First-principles data

| Formula | System | Theory | Remark | Result |
|---|---|---|---|---|
| initially clean, siloxane-terminated α-quartz SiO2(0001) with 2.8 O/nm² replaced by F (2 F per O) | 1.44 nm² cell | r2SCAN+rVV10 | a rebuilt layer, which a real surface needn't reach | mean net atomic charge (Bader) before modification, surface Si that gains 1 added F neighbours 3.35 e; mean net atomic charge (Bader) after modification, surface Si with 1 added F neighbors 3.37 e; pre-modification average Si–O back-bond distance (bonds that remain unbroken) at surface Si sites that bind 1 added F 1.610 Å; ⟨d(Si–O)⟩ of the intact back bonds after modification for surface Si bonded to 1 of the added F atoms 1.608 Å |
| amorphous InGaZnO4 cooled from the melt at 3 K/ps | O atom (of a hydroxyl; neighbours Ga at 1.92 Å (which has 5 O), In at 2.18 Å (5 O); H at 0.971 Å; 0.97 Å from the defect) at interstitial H (charge -1; as a hydroxyl; nearest metals Ga at 2.4 Å, In at 2.7 Å, Ga at 2.7 Å, In at 2.9 Å and Ga at 3.2 Å) | r²SCAN | such values missed their lab check; a learned potential made the glass; it may ionize in a larger cell; metals trap two of the electrons, and in HSE06 such forms are almost never as stable as charge +1; the sign means little, as η is near 1 | ¹⁷O quadrupole coupling C_Q (eQV_zz/h) 6.91 MHz; asymmetry parameter η of the electric field gradient tensor 0.83 |
| gaseous CoH(CO)4 | name: tetracarbonylhydridocobalt | r2SCAN-D4//ωB97X-D3(BJ) | not checked against measurements | vertical detachment energy of the rearranged anion 2.54 eV |
| surface-bound atomic sulfur on ruthenium (0001) | 1.7 S atoms/nm², most stable site | rev-vdW-DF2 | - | frozen-host frequency of the lowest-lying of the three vibrational modes of the sulfur atom 218 cm^-1; median of the three sulfur vibration frequencies in the rigid-lattice approximation 225 cm^-1; S vibrational frequency (highest of three modes, frozen lattice) 335 cm^-1 |